Simulation summary

DFT (PBE) run on Ge2SSe, ultrathin sheet, biaxial strain ε∥ = +1% finished: energy relative to the unstrained structure = 1.241 meV per atom, average in-plane stress (tensile positive) = 0.461 N/m